Simulation summary

[r²SCANh] SSe7Sn3Zr (No. 156): calculated bandgap energy = 1.18 eV
[PET-OMat-S (machine-learned potential)] GaIn3O16P4 (No. 5) (remark: without LO-TO splitting): maximum zone-center phonon frequency (no LO-TO splitting) = 889 cm-1
[rSCAN] chalcopyrite AgGaSe2 (I-42d): 50th-percentile optical transition energy = 4.794 eV
[r²SCAN+SOC] AsPSb2Sc4 (No. 164): calculated bandgap energy = 0.00 eV
[LDA] AlAsGaP (No. 25), (100)-plane biaxial strain: +2.25% (remark: doubtful): average ε_∞ = 10.69, zero-frequency electronic refractive index (directional average) = 3.270
[r2SCAN] CaCu2O6Zn3 (No. 157): ΔH_f = -1.47 eV/atom
[r2SCAN] ZrGeO4 (P4/nbm) (remark: doubtful): orientationally averaged effective hole mass (harmonic average) = 2.147 mₑ
[r2SCAN] MoTa7 (No. 123), (001)-plane biaxial strain: +2% (remark: doubtful): energy relative to the unstrained structure = 9.886 meV/atom